Simulation summary

Calculations on NaCl-type barium monoselenide with PBEsol yield a νH of 0.259, a longitudinal sound speed in the polycrystalline material of 3.737 km/s, an aggregate shear-wave velocity VS of 2.132 km/s and an elastic Debye temperature θD of 215.1 K.